Calculated properties

Cl substituting for Al at the coincidence interface of NiAl(110) with bcc Ta(110), one solute atom per 0.70 nm², matched at 2:3 surface cells, rotated by 0°, Ta strained by 0.1% and 0.1% by DFT (r2SCAN) (remark: this method missed its lab check; an idealized interface, with no sites tried inside the Ta; the conductor would break within itself first) → Rice-Wang change in the work of separation per solute atom (negative if embrittling) (solute on the Ta fracture surface) -3.38 eV, change in the work of separation per area (solute on the Ta fracture surface) -0.78 J/m²